Simulation summary

rVV10 run on TaPBr, two-dimensional crystal (remark: doubtful) finished: electron work function = 4.06 eV
PW91 run on VPtS2Se2, sheet finished: electron work function = 5.55 eV
LDA run on Co2AsI, two-dimensional crystal (remark: doubtful) finished: electron work function = 4.62 eV
PBE run on niobium(IV) sulfide, two-dimensional crystal, +3% in-plane uniaxial strain perpendicular to the shortest lattice vector, other dimensions fixed finished: electron work function = 6.12 eV
PBEsol+SOC run on tantalum disulphide, two-dimensional crystal, strained +2% along both in-plane axes finished: electron work function = 5.99 eV
LDA run on AsTaSe4, two-dimensional crystal (remark: doubtful) finished: electron work function = 5.47 eV
r2SCAN run on SnZrS2Se2, two-dimensional crystal (remark: doubtful) finished: electron work function = 6.23 eV
PBE run on MoZrTaS6, two-dimensional crystal, same cell size and shape as MoZrTaSe6 finished: electron work function = 5.52 eV
PBE+rVV10L run on SnGeS2TeSe, sheet, +3% uniaxial strain in its plane, at right angles to a shortest lattice vector finished: electron work function = 5.31 eV
PBE run on copper diiodide, two-dimensional crystal finished: electron work function = 5.52 eV
PBEsol run on MnFeP2Se6, two-dimensional crystal (remark: doubtful: the run may have ended in a false, metastable or unconverged electronic or spin state) finished: electron work function = 4.81 eV
PBEsol run on MoReSe4, two-dimensional crystal, same cell size and shape as MoReS4 finished: electron work function = 4.22 eV